ωB97M-V//PBE0-D3(BJ) predicts that the gas-phase reaction Rh(MeCp)(chd) → Rh(cyclo[CH2CHCHCHCHCH]) + cyclo[C(CH3)CHCH2CHCH] (chd: 1,3-cyclohexadiene) (remark: this method missed its lab check on main-group barriers; the saddle lies below the separated products) has an activation enthalpy ΔH‡ at 298 K, one step of 320.1 kJ/mol.
DFT-r2SCAN gives a substitutional nitrogen impurity (N_O) in amorphous In-Ga-Zn-O of composition In:Ga:Zn = 5:1:3 (parent site O, CN = 4: Zn 2.06 Å, In 2.09 Å, In 2.12 Å, In 2.46 Å, Fermi level: CBM, references: ½N2, ½O2) (remark: a learned potential made the glass; not checked against measurements, and a related check on crystals missed; one site in one model) a defect formation energy E^f[X^q] for q = +1 of 5.22 eV and a defect formation energy E^f[X^q] for q = -1 of 4.43 eV.
DFT-HSE06 predicts that Te on a lattice site in diamond cubic silicon (ground-state structure at each charge state q) has a formation energy change ΔE_form at the VBM for defect charge +2 and a -1.5% hydrostatic change in cell volume of 126 meV, a formation energy change ΔE_form at the VBM for defect charge +2 and a +1.5% hydrostatic change in cell volume of -122 meV, an E_form(ε_biax = -2%) − E_form(ε_biax = 0), (001) plane, q = +2, EF = EV of 395 meV, an E_form(ε_biax = +2%) − E_form(ε_biax = 0), (001) plane, q = +2, EF = EV of 125 meV, a change in defect formation energy at -1% strain under uniaxial stress along [110], charge state +2, Fermi level at the VBM of 195 meV and a change in defect formation energy at +1% strain under uniaxial stress along [110], charge state +2, Fermi level at the VBM of 30 meV.
ωB97M-V/SMD//B3LYP-D4 gives the aqueous cleavage of the Si-O bond of Si(OH)3-OZr(OH)3 (a cluster model of a silicate of Zr) by HF with H3O⁺ (3 further explicit waters, etchant at 1 mol/L, its parts already together, associative path) (remark: this method missed its lab check; includes the metal's uptake of water; the metal may hold too few waters; forms with a further bridge, which can be much lower, were left out) an E_elec(PC) rel. to isolated reactants of -159.8 kJ/mol.